CuAlS2 (P3m1, No. 156) was studied in PBEsol, where its frequency of the highest optical mode at Γ in the computed cell equals 512.8 cm⁻¹.

Within PET-OMat-S+D3(BJ) (machine-learned potential), ScAl3N4 (Amm2, No. 38) is found to have a frequency of the highest optical mode at Γ in the computed cell of 798.0 cm⁻¹.